First-principles data

At the rev-vdW-DF2 level, a 2D sheet of W2S3Te (P2/m, No. 10) (1L) shows an electron effective mass of 0.46 m_0.

According to MACE-MPA-0 (machine-learned potential), a (100)-oriented surface of Nb2MnSi2 (P4/mbm, No. 127) (slab thickness = 9.5 Å) (remark: not the ground state) has a surface energy of 2.11 J/m2.